DFT results

| Formula | Case | Method | Remark | C_Q(¹⁷O) [MHz] |
|---|---|---|---|---|
| InGaZnO4 in the amorphous state | O atom (bonded to 2 In and 1 Zn; 3.03 Å from the defect) at an O vacancy holding one H (charge +1; as H on metal; the missing O was bonded to 1 In, 1 Ga and 1 Zn; nearest metals In at 1.9 Å, Ga at 2.3 Å, Zn at 2.4 Å, In at 2.8 Å and In at 3.4 Å) | LAK on r²SCAN geometries | such values missed their lab check; a learned potential made the glass | 4.81 |
| In-Ga-Zn oxide (amorphous, 4:2:3 metal atomic ratio) | O atom (bonded to 2 In, 1 Ga and 1 Zn; 2.28 Å from the defect) at an O vacancy (charge 0; the missing O was bonded to 2 In and 2 Ga; nearest metals Ga at 1.5 Å, Ga at 1.9 Å, In at 2.4 Å, In at 2.5 Å and Zn at 3.5 Å) | LAK on r²SCAN geometries | such values missed their lab check; a learned potential made the glass; it may ionize in a larger cell | 2.03 |
| In-Ga-Zn oxide (amorphous, 1:1:4 metal atomic ratio) | O atom (bonded to 2 Ga and 1 Zn; 3.56 Å from the defect) at interstitial H (charge -1; as a hydroxyl; nearest metals Ga at 2.5 Å, Zn at 2.6 Å, Zn at 2.6 Å, In at 2.6 Å and Zn at 2.7 Å) | HSE06 on r²SCAN geometries | such values missed their lab check; a learned potential made the glass; it may ionize in a larger cell; metals trap two of the electrons, and in HSE06 such forms are almost never as stable as charge +1 | 5.70 |
| In-Ga-Zn oxide (amorphous, 10:1:1 metal atomic ratio) | O atom (bonded to 2 Ga and 1 Zn; 2.21 Å from the defect) at interstitial H (charge -1; as a hydroxyl; nearest metals Ga at 2.4 Å, In at 2.4 Å, Zn at 2.6 Å, In at 2.8 Å and In at 3.1 Å) | LAK on r²SCAN geometries | such values missed their lab check; a learned potential made the glass; metals trap two of the electrons, and in HSE06 such forms are almost never as stable as charge +1; includes a lasting rearrangement of the glass | 4.14 |